Calculated properties

trigonal CsScCdCl₆ [#149], V_{Cl}[0] defect, periodic cell with 27 atoms
functional: HSE06
total magnetic moment per cell: 1 μ_B